When PbZnSSe (P63mc) (at 3 GPa) is calculated with rVV10, the lowest optical phonon at the zone centre (negative if imaginary) is 19.43 cm⁻¹.